Formula	Space group	Case	Method	Result
Zr3Zn3N	Fd-3m	-	DFT-r2SCAN	density of states within about 0.4 eV of the Fermi level 0.606 states/eV per atom
Nb3Mo3PtAl	R3	neutral platinum-on-niobium antisite defect (Pt_Nb), 32-atom cell	DFT-PBEsol	density of states within about 0.4 eV of the Fermi level 0.927 states/eV per atom
NaBaTa2O6	C2/m	sulfur incorporated on the oxygen sublattice (S_O) (site 2 of 2), 1 in 18	vdW-DF3-opt1	density of states within about 0.4 eV of the Fermi level 0.179 states/eV per atom
Ti2W5	Fmmm	zirconium incorporated on the titanium sublattice (Zr_Ti), 25% Zr	DFT-r2SCAN	density of states within about 0.4 eV of the Fermi level 0.767 states/eV per atom
Co2NiAgAl4	C2/m	-	BLYP	density of states within about 0.4 eV of the Fermi level 0.470 states/eV per atom
Ca5Ga3	Fmmm	barium incorporated on the calcium sublattice (Ba_Ca) (4-fold site), 1 in 20	DFT-HSE06	density of states within about 0.4 eV of the Fermi level 0.546 states/eV per atom
La3NiSn	P6_3/mmc	cadmium incorporated on the tin sublattice (Cd_Sn), 1 in 6	r2SCAN+SOC	density of states within about 0.4 eV of the Fermi level 0.997 states/eV per atom
TiMoC	I41md	V substituting for Mo, 1 in 10	DFT-HSE06	density of states within about 0.4 eV of the Fermi level 0.405 states/eV per atom
Sc2IrCu	P4/mmm	neutral vacancy on the scandium sublattice (V_Sc), 32-atom cell	DFT-HSE06	density of states within about 0.4 eV of the Fermi level 0.452 states/eV per atom
HfCr2Al5	C2/m	titanium incorporated on the hafnium sublattice (Ti_Hf), 1 in 4	MS-B86bl	density of states within about 0.4 eV of the Fermi level 0.444 states/eV per atom; spin polarisation near the Fermi level -15.65 %; net spin moment of the cell 25.49 μB; largest spin moment on one atom 3.160 μB
Nb3B2	P4/mbm	-	r2SCAN+D3(BJ)	density of states within about 0.4 eV of the Fermi level 0.288 states/eV per atom
NbCoAl5	P4/mmm	-	DFT-r2SCAN	density of states within about 0.4 eV of the Fermi level 0.451 states/eV per atom